Computed values

formula  symmetry  system  theory  E$_{strain}$ [meV atom⁻¹]  average of the two in-plane principal stresses (tension taken as positive) [GPa]
Mg$_{2}$La$_{2}$Pd  I4/mmm  (001) biaxial strain, ε = +3%  DFT-PBEsol  7.351  1.317
Cu$_{2}$CdHfSe$_{2}$Te$_{2}$  Fmm2  (001) biaxial strain, ε = +0.5%  DFT (r2SCAN)  0.231  0.273